PBEsol+D3(BJ) predicts that intermetallic MgLa3Al2 (No. 164) has a density of states within about 0.4 eV of the Fermi level of 0.790 states/eV per atom.
SevenNet-0 (machine-learned potential) predicts that AlV3O6 (Cm) has a highest zone-centre vibration of the computed cell of 664.5 cm⁻¹.
r²SCAN predicts that the (110) surface of TaIrZn2 (F-43m) (8.7 Å film) has a work function of 4.7 eV.
PET-OMat-S (machine-learned potential) predicts that the neutral chlorine self-interstitial in tungsten tetrachloride (No. 12) (supercell of 40 atoms, under chlorine-rich conditions) (remark: doubtful: it includes the strain energy of another functional's geometry) has a defect formation energy of 1.1 eV.
r2SCAN+rVV10 gives a RhSbO4(010) slab (No. 14) (6.9-Å-thick slab) an ionization potential of 6.4 eV.
r2SCAN+D4 gives H substituting for O (site 3 of 6) in delta′-SrSiO3 (P21/c) (1 in 24) (remark: doubtful: it includes the strain energy of another functional's geometry) a substitution energy of 7.0 eV.
HSE gives a lithium-for-copper substitution (site 1 of 2) in strontium copper oxide (Sr2Cu3O5) (No. 65) (on 1 of 12 sublattice sites) a substitution energy of -2.2 eV.
GGA-PBEsol predicts that the neutral rhodium vacancy in intermetallic Ti2RhCo5 (No. 139) (32-atom supercell, referenced to the pure elements) (remark: doubtful: the cells may be in different spin or electronic states, so their differences needn't come from the stated change) has a defect formation energy of 2.5 eV.
HSE gives the (001) surface of RhCo3Ni2Al6 (C2/m) (12.2 Å film) (remark: doubtful: it includes the strain energy of another functional's geometry) a surface energy of 2.0 J/m².
r²SCAN predicts that an intermetallic PdZn5(10-10) slab (No. 189) (16.3-Å-thick slab) has a work function of 4.0 eV.
HSE predicts that the (11-20) surface of MnFe3Ni (R3m) (4.8 Å film) (remark: doubtful) has a work function of 3.8 eV.
r2SCAN+rVV10 predicts that P substituting for Se in Ag3NO3Se (R3c) (1 in 4) has a net spin moment of the cell of 1 μB and a largest spin moment on one atom of 0.228 μB.
N12 predicts that a La2Zr2O5Te2(101) slab (No. 139) (12.2-Å-thick slab) has an electron affinity of 2.3 eV.
r²SCAN gives Ti substituting for Cu in stannite Cu2ZnGeS4 (I-42m) (1 in 10) (remark: doubtful: the moment doesn't fit the electron count, so bands are partly filled on this k-mesh) a net spin moment of the cell of 1.963 μB and a largest spin moment on one atom of 1.263 μB.
GGA-PBEsol predicts that YPdAs (Pnma) has a lattice constant a of 6.948 Å, a lattice constant b of 4.096 Å, a lattice constant c of 7.842 Å, a density of 8.043 g/cm³, a mean distance to the nearest neighbour of 2.695 Å and a mean distance from Pd to its 12 nearest neighbours of 2.960 Å.
r2SCAN+SOC predicts that a neutral Cu interstitial in InGa3As3Sb (Amm2) (32-atom cell, from the pure elements) (remark: doubtful: it includes the strain energy of another functional's geometry) has a defect formation energy of 1.9 eV.
GGA-PBEsol gives Co substituting for Ru in La3Ru (Pnma) (1 in 8) a density of states within about 0.4 eV of the Fermi level of 1.151 states/eV per atom.
r²SCAN gives palladium platinum zinc oxide (PdPt2Zn2O8) (No. 5) a mean distance from Pd to its 6 nearest neighbours of 2.010 Å and a mean distance from Pt to its 6 nearest neighbours of 2.025 Å.
r²SCAN gives Si substituting for Al in MnCu2Al Heusler alloy (Fm-3m) (25% Si) (remark: doubtful) a spin polarisation near the Fermi level of -4.47 %.
HISS gives a CaAg2GeF8(010) slab (No. 65) (7.6-Å-thick slab) (remark: doubtful: it includes the strain energy of another functional's geometry) a surface energy of 0.1 J/m².
SevenNet-0 (machine-learned potential) gives SrMgLaIn (P4mm) an energy of formation of -0.3 eV per atom.
MEAM (force field) gives intermetallic MnFe3Co3 (No. 160) a shear modulus (Hill average) of 58.88 GPa, a Young's modulus (Hill average) of 159.4 GPa, an elastic constant C11 of 281.9 GPa, an elastic constant C12 of 137.2 GPa, an elastic constant C13 of 120.9 GPa and an elastic constant C33 of 310.3 GPa.
MS1 predicts that the neutral carbon vacancy (site 1 of 2) in Hf8C3N3 (No. 2) (calculated in a cell of 28 atoms) has a density of states within about 0.4 eV of the Fermi level of 0.447 states/eV per atom.
r2SCAN+rVV10 predicts that the (010) facet of thallium indium iodide (Tl4InI5) (No. 71) (3.4-Å-thick slab) has an electron affinity of 2.5 eV.
HSE gives intermetallic Sc2PdCu (No. 123) (remark: doubtful: it includes the strain energy of another functional's geometry) an energy of formation of -0.7 eV per atom.
r²SCAN gives the neutral mercury vacancy (site 2 of 2) in cadmium mercury zinc telluride (CdHg2Zn3Te6) (No. 8) (calculated in a cell of 36 atoms) a mean outward shift of the defect site's first shell of neighbours of -0.254 Å and a largest shift of a host atom of 0.283 Å.
r2SCAN+SOC gives calcium mercury iodide (CaHgI2) (No. 166) a hole mass (harmonic mean over directions) of 2.415 m_e.
GGA-PBEsol gives intermetallic Ta3V2Mo3 (No. 71) a bulk modulus of 231 GPa.
GGA-PBEsol gives an intermetallic ScPt2In(110) slab (No. 123) (7.3-Å-thick slab) a calculated band gap of 0.0 eV.
r²SCAN gives an iridium-for-cadmium substitution in orthorhombic cadmium stannate (on 1 of 8 sublattice sites) a substitution energy of 4.1 eV.
PET-OMat-S (machine-learned potential) predicts that the (110) surface of Hf3Mn2Ag (P4/mmm) (8.8 Å film) has a surface energy of 1.8 J/m².
r²SCAN predicts that scandium niobium germanide (Sc2Nb3Ge3) (No. 38) has a density of states within about 0.4 eV of the Fermi level of 0.495 states/eV per atom.